Simulation summary

## InN5Ti4 (space group P-31m)
DFT (r2SCAN) results
mean atomic volume: 11.3 A^3/atom

## ZnWN2 (space group P63/mmc)
DFT (r2SCAN) results
mean atomic volume: 9.8 A^3/atom